BaCa3Zn4Sn4 (Cm) by BEEF-vdW (remark: doubtful: it includes the strain energy of another functional's geometry) -> energy of mixing ΔE_mix (reference states: CaZnSn and BaZnSn, both in space group P63mc) 26.68 meV per atom